DFT results

r2SCAN predicts that SrNi2AsP (space group No. 107) has a mean Bader basin volume (Sr) of 18.2 Å³, a mean Bader basin volume (Ni) of 12.8 Å³, a mean Bader basin volume (As) of 23.0 Å³ and a mean Bader basin volume (P) of 20.8 Å³.
r2SCAN predicts that Pt2AgGe4 (space group No. 12) has a mean Bader basin volume (Pt) of 21.3 Å³, a mean Bader basin volume (Ag) of 20.1 Å³ and a mean Bader basin volume (Ge) of 16.9 Å³.
r²SCAN+U+rVV10 predicts that C2H9FeNO7P2 (space group No. 2) has a mean Bader basin volume (N) of 15.7 Å³, a mean Bader basin volume (H) of 3.5 Å³, a mean Bader basin volume (Fe) of 10.0 Å³, a mean Bader basin volume (C) of 9.3 Å³, a mean Bader basin volume (P) of 3.5 Å³ and a mean Bader basin volume (O) of 15.9 Å³.
r²SCAN+rVV10 gives C12H6Cl2N4O5 (space group No. 2) a mean Bader basin volume (C) of 10.0 Å³, a mean Bader basin volume (H) of 5.9 Å³, a mean Bader basin volume (O) of 15.6 Å³, a mean Bader basin volume (N) of 8.1 Å³ and a mean Bader basin volume (Cl) of 30.0 Å³.
r2SCAN predicts that K2LiGaAs2 (space group Cmce) has a mean Bader basin volume (K) of 22.8 Å³, a mean Bader basin volume (Li) of 3.8 Å³, a mean Bader basin volume (Ga) of 17.1 Å³ and a mean Bader basin volume (As) of 40.9 Å³.
r²SCAN+U+rVV10 gives NaTiSnCl6 (space group C2/c) a mean Bader basin volume (Na) of 8.7 Å³, a mean Bader basin volume (Ti) of 9.6 Å³, a mean Bader basin volume (Sn) of 22.5 Å³ and a mean Bader basin volume (Cl) of 31.1 Å³.
r²SCAN+rVV10 gives Zn4InSe5 (space group No. 160) a mean Bader basin volume (Zn) of 14.7 Å³, a mean Bader basin volume (In) of 26.5 Å³ and a mean Bader basin volume (Se) of 31.4 Å³.
r2SCAN gives NbRuAs (space group P-62m) a mean Bader basin volume (Nb) of 13.9 Å³, a mean Bader basin volume (Ru) of 16.1 Å³ and a mean Bader basin volume (As) of 16.1 Å³.
r2SCAN gives La2CuIn8 (space group No. 123) a mean Bader basin volume (La) of 23.5 Å³, a mean Bader basin volume (Cu) of 16.9 Å³ and a mean Bader basin volume (In) of 27.0 Å³.
r2SCAN gives LaEuIr2B2N2 (space group No. 99) a mean Bader basin volume (La) of 18.8 Å³, a mean Bader basin volume (Eu) of 17.0 Å³, a mean Bader basin volume (Ir) of 17.7 Å³, a mean Bader basin volume (B) of 4.9 Å³ and a mean Bader basin volume (N) of 15.4 Å³.
r2SCAN gives Rh5Ga2P (space group No. 55) a mean Bader basin volume (Rh) of 15.1 Å³, a mean Bader basin volume (Ga) of 10.7 Å³ and a mean Bader basin volume (P) of 11.7 Å³.
r2SCAN predicts that ScHfNi2Ga4 (space group No. 38) has a mean Bader basin volume (Sc) of 11.0 Å³, a mean Bader basin volume (Hf) of 14.7 Å³, a mean Bader basin volume (Ni) of 15.1 Å³ and a mean Bader basin volume (Ga) of 16.2 Å³.
r2SCAN gives MgCo2Ga3 (space group No. 63) a mean Bader basin volume (Mg) of 7.0 Å³, a mean Bader basin volume (Co) of 16.7 Å³ and a mean Bader basin volume (Ga) of 17.1 Å³.
r2SCAN predicts that Na2InO2F (space group No. 59) has a mean Bader basin volume (Na) of 7.8 Å³, a mean Bader basin volume (In) of 12.1 Å³, a mean Bader basin volume (O) of 14.8 Å³ and a mean Bader basin volume (F) of 16.2 Å³.
r²SCAN+rVV10 predicts that SrPaUS6 (space group P-31c) has a mean Bader basin volume (Sr) of 20.2 Å³, a mean Bader basin volume (Pa) of 18.8 Å³, a mean Bader basin volume (U) of 18.4 Å³ and a mean Bader basin volume (S) of 32.6 Å³.
r²SCAN+U predicts that CoGaTeO6 (space group P42nm) has a mean Bader basin volume (Co) of 7.3 Å³, a mean Bader basin volume (Ga) of 6.7 Å³, a mean Bader basin volume (Te) of 8.5 Å³ and a mean Bader basin volume (O) of 11.2 Å³.